First-principles data

We ran PET-OMat-S (machine-learned potential) on In4AlN3P2 [R3m] and found that its compression modulus is 88 GPa.
We ran PET-OMat-S (machine-learned potential) on LaPdSiGe [Amm2] and found that its compression modulus is 93 GPa.